First-principles data

- PbCd2STe2(11-20) in P3m1, 11.7 Å film: HSE average nearest-neighbor distance ⟨dNN⟩ 2.701 angstrom, film thickness (nucleus to nucleus) 9.671 angstrom, min. internuclear distance 2.504 angstrom